First-principles data

r2SCAN+rVV10 gives initially bare amorphous HfO2, after adsorbing 15.1 HF per nm² (1.20 nm² cell) (remark: a rebuilt layer, which a real surface needn't reach; one patch of a glass that a learned potential made) an average Bader charge, before surface modification, on surface O atoms that receive 1 added H of -1.31 e, an average Bader charge on surface O atoms with 1 added H, after surface modification of -1.31 e, a mean interatomic distance, prior to modification, along the O–Hf back bonds that stay intact, for surface O binding 1 added H of 2.076 Å and a mean interatomic distance along intact O–Hf back bonds in the modified surface, for surface O binding 1 added H of 2.184 Å.